{"compound": "In2SeS", "space_group": "P-3m1", "system": "sheet, 1 layer", "method": "LDA", "cleavage energy [J m-2]": 0.20}